First-principles data

InAlAsSb (P3m1), Te substituting for Sb, 1 in 9 by MACE-MPA-0 (machine-learned potential) → substitution energy -0.54 eV
LiMg2Ga (Fm-3m, no. 225), In(Li) center, 1 in 8 by PET-OMat-S (machine-learned potential) → substitution energy 0.65 eV
Ga3Al3N5P (P3m1, no. 156), neutral V(Ga) center (site 1 of 3), 36-atom cell, from the pure elements by LDA → defect formation energy 4.30 eV
AlGa5P3As3 (Cm) by PBEsol → Vickers hardness (empirical estimate) 7.074 GPa, longitudinal speed of sound in a polycrystal 5.577 km/s, transverse speed of sound in a polycrystal 3.232 km/s, elastic Debye temperature 384.7 K
PdNb2S6 (C2/m, no. 12) by vdW-DF-cx → density of states within about 0.2 eV of the Fermi level 0.158 states/eV per atom
jacutingaite (Pt2HgSe3), Sb(Hg) center, 16.7% Sb by PBE → lattice constant a 7.544 Å, lattice constant c 5.467 Å, mean distance from the doped site to its 6 nearest neighbours 3.021 Å, change in volume per atom 0.727 %
VTaC2 (P4/mmm, no. 123), neutral N(i) center, 32-atom cell by PBEsol → density of states within about 0.4 eV of the Fermi level 0.436 states/eV per atom
Mo2WS3Se3, nanosheet by HSEsol (remark: doubtful) → ionization potential 6.38 eV
NaTl-type LiCd (111), 3.9 Å film by PBE → mean distance to the nearest neighbour 2.694 Å, distance between the film's outermost nuclei 2.639 Å, shortest distance between two atoms 2.639 Å
rock-salt CeS by r²SCAN → mean Fermi velocity 1.345 10⁵ m/s
InGaP2 (P3m1), Cd substituting for Ga, 1 in 9 by PBEsol → lattice constant a 3.998 Å, lattice constant c 6.610 Å, mean distance from the doped site to its 4 nearest neighbours 2.532 Å, change in volume per atom 0.887 %
B4N3P (R-3m, no. 166), nanosheet, 3 layers by PBE+D3(BJ) (remark: doubtful) → electron affinity 3.15 eV
Fe3Mo (Fm-3m, no. 225) by PBE → density of states within about 0.4 eV of the Fermi level 0.866 states/eV per atom, spin polarisation near the Fermi level 16.59 %, highest zone-centre vibration of the computed cell 240.1 cm⁻¹, largest spin moment on one atom 2.574 μB
TiSiC2 (P63mc), Nb substituting for Ti, 1 in 8 by SCAN (remark: doubtful: it includes the strain energy of another functional's geometry) → substitution energy 1.05 eV
Cd2ZnS2Se (11-20) (P3m1, no. 156), 6.2 Å film by PBE0@PBE → calculated band gap 3.38 eV
ordered W0.5Mo0.5SSe (P3m1, no. 156), neutral Mo(W) center, 24-atom cell, from the pure elements by MACE-MPA-0+D3(BJ) (machine-learned potential) → defect formation energy -0.27 eV
HfTiO4 (P21/m), (010) surface, 7.3 Å film by LAK → calculated smallest direct gap 4.056 eV
2H-LaBr2 (P6_3/mmc, no. 194), Sc(La) center, 1 in 8 by PBE+D3(BJ) → lattice constant a 4.026 Å, lattice constant c 13.63 Å, mean distance from the doped site to its 6 nearest neighbours 2.782 Å, change in volume per atom -2.707 %
ordered In0.5Ga0.5P0.5Sb0.5 (Pm, no. 6), Cd(In) center (site 1 of 2), 1 in 8 by PBEsol → substitution energy 0.23 eV
ZrSe2 (100) (Pca2_1, no. 29), 10.0 Å film by HSE06@PBE → calculated band gap 1.65 eV [experiment: bulk ZrSe2 (P-3m1): band gap 1.2 eV]
tetragonal FeTe (P4/nmm, no. 129), nanosheet, 4 layers by rev-vdW-DF2 → net moment 0.98 μB per atom
L12 Cu3Pd (Pm-3m) by PBEsol → calculated band gap 0.00 eV [experiment: Cu3Pd (Fm-3m): band gap 0 eV (a metal, no gap)]
Y3In3Al2N8 (Cm, no. 8) by r²SCAN → calculated band gap 1.85 eV
Li2PtSb (F-43m, no. 216) by RPBE → density of states within about 0.4 eV of the Fermi level 0.299 states/eV per atom